Calculations on the rhombohedral cesium mercury phosphide Cs4HgP2 (0001) surface (R-3m, #166) with r²SCAN+rVV10 yield a surface formation energy of 0.2 J/m².
With r²SCAN, we obtain for the orthorhombic barium rhodium oxide Ba2RhO5 (101) surface (Pnma, #62) a surface formation energy of 0.5 J/m².
With r²SCAN+U, we obtain for the rhombohedral copper ruthenium oxide CuRu3O12 (11-20) surface (R3c, #161) (remark: perhaps lowered by a distortion) a surface formation energy of 0.1 J/m².
Calculations on the trigonal Ge3N4 (10-10) surface (P31c, #159) with r²SCAN (remark: may be polar) yield a surface formation energy of 2.1 J/m².
With r²SCAN, we obtain for the monoclinic AsCd6Cr16GaGeS31 (110) surface (Cm, #8) a surface formation energy of 0.8 J/m².
With r²SCAN, we obtain for the (201) face of cubic Nb6BeSn intermetallic (Pm-3, #200) a surface formation energy of 1.9 J/m².
Calculations on the rhombohedral Br4H3Tl (21-31) surface (R-3c, #167) with r²SCAN+rVV10 yield a surface formation energy of 0.2 J/m².
Calculations on the orthorhombic FeGeSiY (061) surface (Cmcm, #63) with r²SCAN yield a surface formation energy of 1.0 J/m².